[transition-state theory on r2SCAN+rVV10 (no better than guessing on published processes)] clean Pt(111) compared with amorphous SiO2 with an OH density of 4.1 nm⁻², initial uptake of tricarbonyl(trimethylenemethane)ruthenium after the inhibitor acetylacetone (enol) (100 Pa; a full layer wherever it stays), precursor at 10 Pa (remark: this method missed its lab check on sticking probabilities; first steps on ideal surfaces, not a film's selectivity; one patch of a glass that a learned potential made; the limits are for a further step that takes 1 s or no time; the reference surface relaxed to a lower form; the slab has a lower form; this approach missed its lab check on selectivity; uptake on Pt(111) may be too high): lower limit of log10 of the uptake-rate ratio Pt(111)/SiO2 at 250 °C = -10.2, lower limit of log10 of the uptake-rate ratio Pt(111)/SiO2 at 350 °C = -8.6, upper limit of log10 of the uptake rate on Pt(111) over that on SiO2 at 250 °C = -8.7, upper limit of log10 of the uptake rate on Pt(111) over that on SiO2 at 350 °C = -5.3